Mg4NiCu (P4/mcc) by r2SCAN → electric field gradient (EFG) Vzz at magnesium nuclei -1.65 ×10²¹ V/m², quadrupole asymmetry parameter for magnesium 0.75, magnitude of the Mg quadrupole coupling constant 7.93 MHz, position of the highest-frequency peak in the magnesium NQR spectrum 2.19 MHz, electric field gradient (EFG) Vzz at nickel nuclei -4.77 ×10²¹ V/m², quadrupole asymmetry parameter for nickel 0.00
LaYAgZn (P4mm) by r2SCAN → electric field gradient (EFG) Vzz at lanthanum nuclei -5.83 ×10²¹ V/m², quadrupole asymmetry parameter for lanthanum 0.00, magnitude of the La quadrupole coupling constant 29.0 MHz, position of the highest-frequency peak in the lanthanum NQR spectrum 6.22 MHz, electric field gradient (EFG) Vzz at yttrium nuclei 2.40 ×10²¹ V/m², quadrupole asymmetry parameter for yttrium 0.00
BaSrNi (C2/m) by r²SCAN+rVV10 → electric field gradient (EFG) Vzz at barium nuclei -5.27 ×10²¹ V/m², quadrupole asymmetry parameter for barium 0.31, magnitude of the Ba quadrupole coupling constant 30.1 MHz, position of the highest-frequency peak in the barium NQR spectrum 15.3 MHz, electric field gradient (EFG) Vzz at strontium nuclei 4.62 ×10²¹ V/m², quadrupole asymmetry parameter for strontium 0.53
AgGe2SiP4 (Fmm2) by r2SCAN → electric field gradient (EFG) Vzz at silicon nuclei 0.69 ×10²¹ V/m², quadrupole asymmetry parameter for silicon 0.98
Ni4ZnGa (C2/m) by r2SCAN → electric field gradient (EFG) Vzz at zinc nuclei 2.46 ×10²¹ V/m², quadrupole asymmetry parameter for zinc 0.26, magnitude of the Zn quadrupole coupling constant 7.25 MHz, position of the highest-frequency peak in the zinc NQR spectrum 2.15 MHz, electric field gradient (EFG) Vzz at gallium nuclei 4.13 ×10²¹ V/m², quadrupole asymmetry parameter for gallium 0.31
GeSbSe2I (C2/m) by r²SCAN+rVV10 → electric field gradient (EFG) Vzz at antimony nuclei -16.5 ×10²¹ V/m², quadrupole asymmetry parameter for antimony 0.02, magnitude of the Sb quadrupole coupling constant 217 MHz, position of the highest-frequency peak in the antimony NQR spectrum 65.0 MHz, electric field gradient (EFG) Vzz at iodine nuclei -25.9 ×10²¹ V/m², quadrupole asymmetry parameter for iodine 0.43
Au2GeS3 (Cmc21) by r²SCAN+rVV10 → electric field gradient (EFG) Vzz at germanium nuclei 4.10 ×10²¹ V/m², quadrupole asymmetry parameter for germanium 0.39, magnitude of the Ge quadrupole coupling constant 19.4 MHz, position of the highest-frequency peak in the germanium NQR spectrum 3.20 MHz
Na2CuHgCl6 (P1) by r²SCAN+U+rVV10 → electric field gradient (EFG) Vzz at copper nuclei -12.7 ×10²¹ V/m², quadrupole asymmetry parameter for copper 0.01, magnitude of the Cu quadrupole coupling constant 67.5 MHz, position of the highest-frequency peak in the copper NQR spectrum 33.7 MHz
Cs2Fe(SO4)2·6H2O (P21/c) by r²SCAN+U → electric field gradient (EFG) Vzz at sulfur nuclei -0.67 ×10²¹ V/m², quadrupole asymmetry parameter for sulfur 0.77, magnitude of the S quadrupole coupling constant 1.12 MHz, position of the highest-frequency peak in the sulfur NQR spectrum 0.612 MHz
V4Cr3Al (P4/mmm) by r2SCAN → electric field gradient (EFG) Vzz at vanadium nuclei 1.50 ×10²¹ V/m², quadrupole asymmetry parameter for vanadium 0.98, magnitude of the V quadrupole coupling constant 1.88 MHz, position of the highest-frequency peak in the vanadium NQR spectrum 0.362 MHz, electric field gradient (EFG) Vzz at aluminum nuclei 0.11 ×10²¹ V/m², quadrupole asymmetry parameter for aluminum 0.00
Ca2MgPd4Si3 (P-4m2) by r2SCAN → electric field gradient (EFG) Vzz at calcium nuclei 1.11 ×10²¹ V/m², quadrupole asymmetry parameter for calcium 0.03, magnitude of the Ca quadrupole coupling constant 1.10 MHz, position of the highest-frequency peak in the calcium NQR spectrum 0.235 MHz, electric field gradient (EFG) Vzz at magnesium nuclei 0.70 ×10²¹ V/m², quadrupole asymmetry parameter for magnesium 0.00
AuBi2 (Pa-3) by r²SCAN+rVV10 → electric field gradient (EFG) Vzz at bismuth nuclei -9.11 ×10²¹ V/m², quadrupole asymmetry parameter for bismuth 0.00, magnitude of the Bi quadrupole coupling constant 92.9 MHz, position of the highest-frequency peak in the bismuth NQR spectrum 15.5 MHz
YHf2In4 (I4/mmm) by r2SCAN → electric field gradient (EFG) Vzz at indium nuclei -13.1 ×10²¹ V/m², quadrupole asymmetry parameter for indium 0.02, magnitude of the In quadrupole coupling constant 244 MHz, position of the highest-frequency peak in the indium NQR spectrum 40.6 MHz
AgAlSe2 (silver aluminum diselenide) (P-4m2) by r²SCAN+rVV10 → electric field gradient (EFG) Vzz at selenium nuclei -16.8 ×10²¹ V/m², quadrupole asymmetry parameter for selenium 0.47
CsRb2GaO3 (C2/m) by r2SCAN → electric field gradient (EFG) Vzz at cesium nuclei 5.16 ×10²¹ V/m², quadrupole asymmetry parameter for cesium 0.35, magnitude of the Cs quadrupole coupling constant 0.428 MHz, position of the highest-frequency peak in the cesium NQR spectrum 0.091 MHz, electric field gradient (EFG) Vzz at gallium nuclei 8.79 ×10²¹ V/m², quadrupole asymmetry parameter for gallium 0.25
MgZn7Se8 (F-43m) by r2SCAN → electric field gradient (EFG) Vzz at magnesium nuclei 0.00 ×10²¹ V/m²